ordered Mg0.375Zn0.625S0.5Se0.5 (space group Pm), +1.5% uniaxial strain along [010], other dimensions held by PBE+D3 => directionally averaged hole effective mass (harmonic mean) 0.391 m_e
W3NbS5Se3 (space group P3m1) by GFN1-xTB (tight binding) (remark: doubtful: it relaxed to a cell whose proportions differ from the given one's by over 8%) => volume 17.5 Å³ per atom
Ti4Al2CN (space group P-3m1), -1.5% biaxial strain in the (0001) plane, other dimensions held by PBEsol => average nearest-neighbor distance 2.246 Å, shortest C nearest-neighbour distance 2.065 Å, maximum distance from C to its first-shell neighbors 2.065 Å
CuPt-ordered GaSb0.5As0.5 (space group R3m) by r2SCAN+D4 (remark: doubtful: the gap is so narrow that the bands may be crossed or inverted) => calculated band gap 0.14 eV [experiment: GaSb0.5As0.5 (alloy, F-43m): band gap = 0.81 eV]
NbReS2Te2 (space group Pmn21), +1.2% biaxial strain in the (001) plane by r2SCAN+D3(BJ) => length of lattice vector a 3.398 Å, unit cell dimension b 6.137 Å, lattice parameter c 12.96 Å, density ρ 7.354 g/cm³, average nearest-neighbor distance 2.530 Å, shortest Nb nearest-neighbour distance 2.416 Å
Ba4MnRe2O12 (space group R-3m) by r2SCAN => magnetization M 0.26 μB per atom
Zr10AlIn6Sn (space group P-31m), on the lattice of Zr10AlPb6Sn by AM05 => DOS within ~0.4 eV of E_F 0.997 states/eV per atom
ordered YSc0.5Ga0.5N2 (space group P4mm), on the lattice of Y2ScInN4 by WC => effective mass of electrons 0.23 m_e
Si3H, atomically thin sheet, +1% biaxial strain in its plane by BLYP => ionization potential 4.61 eV
Nb2TiWS8 (space group Cm) by PBEsol => density ρ 4.463 g/cm³, average nearest-neighbor distance 2.320 Å, length of lattice vector a 14.44 Å, unit cell dimension b 4.794 Å, lattice parameter c 7.715 Å, angle β between the conventional lattice vectors a and c 110.2 deg
PbRuP2 (space group R3m), at 6 GPa by revTPSS => DOS within ~0.2 eV of E_F 0.581 states/eV per atom, Fermi-surface average of v_F 4.745 10⁵ m/s
GeSiN2O (space group P2_1), -1% biaxial strain in the (100) plane by MACE-MPA-0 (machine-learned potential) => volume 13.0 Å³ per atom